LDA run on ordered ZrTaPt2Si0.5Ge1.5 (Pm), superlattice with 1/1 periodicity finished: density of states N(E) averaged over approximately EF ± 0.4 eV = 0.483 states/eV per atom
HSE06 run on ordered In0.25Ga0.25Al0.5Sb0.5As0.5 (P2), superlattice with 1/1 periodicity finished: density of states N(E) averaged over approximately EF ± 0.4 eV = 0.298 states/eV per atom
r²SCAN run on Ag1 Al4 Co1 Ni1 Pt1 (Pmmm), superlattice with 1/1 periodicity finished: density of states N(E) averaged over approximately EF ± 0.4 eV = 0.325 states/eV per atom, electron spin polarization in an energy window around EF = -18.88 %, maximum local spin moment = 1.116 Bohr magnetons
LAK run on Ca1 Cu4 O6 Pb1 (Pmm2), superlattice with 1/1 periodicity finished: density of states N(E) averaged over approximately EF ± 0.4 eV = 0.296 states/eV per atom